{"compound": "wurtzite ZnO", "system": "N-on-O substitution (NO), charge 0, Cs but nearly C3v symmetry, atom: the defect's N, with 4 Zn as neighbours", "method": "HSE06 at r2SCAN's lattice", "single-atom (Einstein) wavenumber (stiffest axis, with all other atoms held) [cm-1]": 470}
{"compound": "wurtzite GaN", "space_group": "P63mc", "system": "interstitial F next to interstitial H, charge 0, Cs symmetry, local vibrational mode: the 5th highest of 8, mostly of atoms other than the defect's H and F", "method": "r2SCAN", "remark": "may lie within the host's longitudinal optical band", "harmonic wavenumber [cm-1]": 755}
{"compound": "freestanding (001) film of orthorhombic TiO2 (brookite, space group Pbca) with a thickness of 6 cation layers", "system": "indexed on a 9.2 × 5.4 × 5.1 Å cell, with 2 × (O added as a peroxide) on each face per 50 Å² cell", "method": "PBEsol on r2SCAN+rVV10 geometries", "remark": "not checked against measurements", "surface energy (mean of both faces, relative to the crystal and free O2 at 0 K) [J/m2]": 1.28, "energy change from the bare film (per O added as a peroxide, taking up O2, negative if favorable) [eV]": 0.388, "magnitude of the difference between its faces' vacuum levels [eV]": 0.08}
{"compound": "low-density non-crystalline InGaZnO4 (mass density 5.24 g/cm³)", "system": "Zn atom (bonded to 4 O; 3.52 Å from the defect) at an O vacancy holding one H (charge +1; as H on metal; the missing O was bonded to 1 In, 2 Ga and 1 Zn; nearest metals Ga at 2.0 Å, Ga at 2.0 Å, Zn at 2.1 Å, In at 2.4 Å and Zn at 3.7 Å)", "method": "HSE06 on r2SCAN geometries", "remark": "such values missed their lab check; a learned potential made the glass; the structure isn't a minimum in HSE06", "quadrupole coupling C_Q of ⁶⁷Zn [MHz]": 19.8}
{"compound": "In-Ga-Zn oxide (amorphous, 5:1:3 metal atomic ratio)", "system": "In atom (bonded to 6 O; 3.67 Å from the defect) at interstitial H (charge -1; as H on metal; nearest metals In at 2.0 Å, In at 2.0 Å, Zn at 2.4 Å, Zn at 2.8 Å and In at 3.6 Å)", "method": "LAK on r2SCAN geometries", "remark": "such values missed their lab check, which had only other elements; a learned potential made the glass; usually not the lowest form at this charge", "quadrupole coupling C_Q of ¹¹⁵In [MHz]": -63}
{"compound": "an O vacancy with added H near the interface of amorphous Al2O3 on amorphous In3GaZn2O8", "system": "6.7 Å into the amorphous In3GaZn2O8 from interface 2", "method": "HSE06", "remark": "one site in one model; the defect moves or rebonds away from this site; a lower structure may be missing; the passivant doesn't stay bonded at the defect; includes a wider rearrangement of the stack; not checked against measurements", "binding energy (positive if bound) relative to a free H atom (Fermi level at the VBM of amorphous In3GaZn2O8) [eV]": 4.90, "binding energy (positive if bound) relative to a free H atom (Fermi level at mid-gap of amorphous In3GaZn2O8) [eV]": 3.77, "binding energy (positive if bound) relative to a free H atom (Fermi level at the CBM of amorphous In3GaZn2O8) [eV]": 2.64}
{"compound": "bare Ir(111)", "system": "S atom (in F3S; bonded to 3 F, and to Ir of the surface) of reacted SF6 (split into F3S (on Ir) and 3 × F (on Ir)), coverage 0.98 per nm²", "method": "r2SCAN ΔSCF on r2SCAN+rVV10 geometries", "remark": "not checked against measurements; other products may be lower", "core-level S 2p3/2 binding-energy shift (relative to S bonded to 6 F in gaseous SF6, after adding the adsorbate-free surface's work function) [eV]": -6.41, "initial-state part of the S 2p3/2 shift (relative to S bonded to 6 F in gaseous SF6, after adding the adsorbate-free surface's work function) [eV]": -2.28, "final-state (screening) part of the S 2p3/2 shift (relative to S bonded to 6 F in gaseous SF6, after adding the adsorbate-free surface's work function) [eV]": -4.13}
{"compound": "the aqueous equilibrium [Cu(H2O)4]⁺ + C3H6NO2⁻ ⇌ [Cu(C3H6NO2)(H2O)] + 3 H2O", "system": "ligand, in any protonation state: L-alaninate", "method": "ωB97M-V/SMD//B3LYP-D4 with 12 explicit outer waters plus a DLPNO-CCSD(T) correction found without them", "remark": "the same calculation in ωB97M-V/SMD missed its lab check; the method's mean absolute error on like measurements is 2.3 log units", "log10 of the binding constant at 25 °C": 8.9}
{"compound": "SrTiO3 (perovskite, 4 f.u. cell, 1 C in place of Ti)", "system": "stress-free, space group P1, pseudocubic axes a ≤ b ≤ c", "method": "PBEsol on r2SCAN+rVV10 geometries", "remark": "not checked against measurements", "mean Born effective charge of Ti along a [e]": 5.16, "mean Born effective charge of Ti along b [e]": 5.28, "mean Born effective charge of Ti along c [e]": 5.63, "mean Born effective charge of O along a [e]": -2.36, "mean Born effective charge of O along b [e]": -2.42, "mean Born effective charge of O along c [e]": -2.43}
{"compound": "α-quartz SiO2", "space_group": "P3221", "system": "F on O's site next to F on O's site, charge +1, spin 1/2, about C1 symmetry", "method": "HSE06", "remark": "this charge is never the stable one", "net spin on all the F atoms [electrons]": 0.11, "net spin on all the O atoms [electrons]": 0.26, "net spin on all the Si atoms [electrons]": 0.63}
{"compound": "gas-phase oxidative addition IrCp(CO) + HCl → IrHCpCl(CO)", "method": "collision theory for hard spheres 5 Å across", "remark": "not checked against measurements; no saddle was found, and the real rate may be far lower; needs a change of spin, so may be far slower; may be far slower at low pressure", "log10 of an upper bound on the rate constant in cm³ molecule⁻¹ s⁻¹ (100 °C, singlet path, high-pressure limit)": -9.4, "log10 of an upper bound on the rate constant in cm³ molecule⁻¹ s⁻¹ (200 °C, singlet path, high-pressure limit)": -9.4, "log10 of an upper bound on the rate constant in cm³ molecule⁻¹ s⁻¹ (300 °C, singlet path, high-pressure limit)": -9.3, "log10 of an upper bound on the rate constant in cm³ molecule⁻¹ s⁻¹ (400 °C, singlet path, high-pressure limit)": -9.3}
{"compound": "amorphous HfO2 with F (rearranged, 6.7 HF adsorbed per nm²)", "system": "1.20 nm² cell", "method": "r2SCAN+rVV10", "remark": "a rebuilt layer, which a real surface needn't reach; from a provisional projection; one patch of a glass that a learned potential made", "mean H-O ICOHP (added H bonded to 1 O) [eV]": -9.10, "mean H-O bond order ICOBI (added H bonded to 1 O)": 0.72}
{"compound": "gas-phase reaction Al(N(CH3)2)2(EtCp) → Al(cyclo[C(CH2CH2)CHCHCHCH])(N(CH3)2) + HN(CH3)2", "method": "r2SCAN-D4//PBE0-D3(BJ)", "remark": "not checked against measurements", "reaction enthalpy at 298 K [kJ/mol]": 141.0}
{"compound": "layer of atomic H on the Al/Ir-terminated IrAl(110) surface", "system": "9.8 H atoms/nm²", "method": "rev-vdW-DF2", "remark": "this method missed its lab check on pure metals", "mean adsorption energy per H atom (H taken from gaseous ½ H2, negative if exothermic) [eV]": -0.58}
{"compound": "interstitial C at the asymmetric 52.2° grain boundary (3 -4 0)/(2 -11 10) (Σ75) in bcc W", "system": "site ranked 3 of 135 from the most stable by a learned potential, 0.66 solute atoms per nm²", "method": "RPBE", "remark": "not checked against measurements", "segregation energy from its most stable site in bulk W (negative if bound) [eV]": -2.35}
{"compound": "beta-Si3N4", "space_group": "P6_3/m", "system": "Se-on-N substitution (SeN), on the N site with 3 Si neighbours at a mean 1.74 Å, net spin 0 μB at charge +1 and 1 μB at charge 0, in a metastable form at charge 0", "method": "r2SCAN", "remark": "one charge is never the lowest (negative U); such barriers missed their lab check, and real ones can be far lower", "classical capture barrier from the configuration-coordinate curves (hole capture at charge 0) [eV]": 0.76}